DFT results

## HfV<sub>2</sub>TiSi<sub>8</sub> [Cm]
SevenNet-0 (machine-learned potential) results
remark: doubtful: it relaxed to a cell whose proportions differ from the given one's by over 8%
mean atomic volume: 14.2 A^3/atom

## GaScBN<sub>3</sub> [P3m1], with the lattice vectors of GaAlBN<sub>3</sub>
PBE results
average nearest-neighbour interatomic distance: 1.724 Å
average distance from the Sc site to its 4 nearest neighbors: 1.959 Å